Bi2AlS4Cl in C2/m, no. 12 / r2SCAN / theoretical E_g^dir: 2.345 eV
Co4Pd4Pt5 in I4/m, no. 87 / r2SCAN / magnetic moment: 0.92 Bohr magnetons per atom